Calculated properties

Calculations on potassium iron disulfide (KFeS<sub>2</sub>) (C2/c) with HSE06 hybrid DFT yield a computed band gap of 2.47 eV. In the lab, it shows a band gap of 0.35 eV.